ligand-exchange equilibrium [CrO$_2$(OH)$_2$] + H$_3$PO$_4$ ⇌ [CrO$_3$(H$_3$PO$_4$)] + H$_2$O in water, ligand, in any protonation state: phosphate; DLPNO-CCSD(T)/CBS//B3LYP-D4 plus ωB97M-V/SMD solvation with no outer waters (remark: not checked against measurements, and ωB97M-V/SMD's mean absolute error on binding constants is 9.3 log units; a large T1 diagnostic); log10 of the equilibrium constant at 25 °C 3.1
reaction Hf(MeCp)2* → Hf(MeCp)* + (MeCp)* on Si-terminated HfSi(210) (axes b < c < a); harmonic transition-state theory on RPBE//rev-vdW-DF2; log10 of the forward rate constant in s⁻¹ (200 °C) 7.6; log10 of the forward rate constant in s⁻¹ (300 °C) 8.6; log10 of the forward rate constant in s⁻¹ (400 °C) 9.3; log10 of the backward rate constant in s⁻¹ (300 °C, per site at unit coverages) 3.1
niobium cluster (n = 2) on a bare MgO(100) substrate, most stable configuration found, no reaction with the surface; GGA-PBEsol (remark: the same calculation in r2SCAN+rVV10 missed its lab check; the program warned about an electronic state; a cluster changed between flat and heaped in this method; the heaped form may be barely stable, or a saddle); binding energy per atom against free atoms (positive if bound) 4.02 eV
CH$_3$OH adsorbed on Mo(110) already carrying 8.9 Cl adatoms per square nanometre, supercell area of 1.12 nm²; optB88-vdW//rev-vdW-DF2 (remark: the same calculation in rev-vdW-DF2 missed its lab check on clean surfaces); adsorption energy (negative if bound) -0.26 eV
diamond cubic Si in Fd-3m, As on Si's site next to interstitial Si, net spin 1 μB at charge +2 and 0 μB at charge +1, in a metastable form at charge +1; HSE06 hybrid DFT (remark: one charge is never the lowest (negative U); it has rearranged away from the named sites; the pair isn't bound at some charges; from an extrapolated curve; such barriers missed their lab check, and real ones can be far lower); classical capture barrier from the configuration-coordinate curves (hole capture at charge +1) 0.01 eV
ordered Hf$_{0.5}$Zr$_{0.5}$O$_2$ in P2$_1$, No. 4, Re at the Zr position, ordered phase of the alloy; HSE06 hybrid DFT; distance from the Re atom to its nearest neighbour, O (charge -3) 2.07 Å; displacement of the Re atom from the lattice site (charge -3) 0.71 Å; distance from the Re atom to its nearest neighbour, O (charge -4) 2.01 Å; displacement of the Re atom from the lattice site (charge -4) 0.98 Å; distance from the Re atom to its nearest neighbour, O (charge -5) 2.04 Å; displacement of the Re atom from the lattice site (charge -5) 0.99 Å
wurtzite AlN in P63mc, Cr on Al's site, charge 0, spin 3/2, about Cs symmetry; HSE06 hybrid DFT; net spin on all the Al atoms 0.09 electrons; net spin on all the Cr atoms 2.80 electrons; net spin on all the N atoms 0.11 electrons
amorphous In-Ga-Zn oxide (In:Ga:Zn = 10:1:1), O atom (bonded to 3 In; to 4 In without the defect; 3.85 Å from the defect) at an O vacancy with one H 2.3 Å away (charge -1; as H on metal; the missing O was bonded to 3 In; the metals nearest to the vacant site are In at 1.5 Å, In at 1.9 Å, In at 2.3 Å, In at 3.1 Å and In at 3.5 Å); LAK on r2SCAN geometries (remark: such values missed their lab check; a learned potential made the glass; it may ionize in a larger cell; metals trap two of the electrons, and in HSE06 such forms are almost never as stable as charge +1); quadrupole coupling C_Q of ¹⁷O 3.92 MHz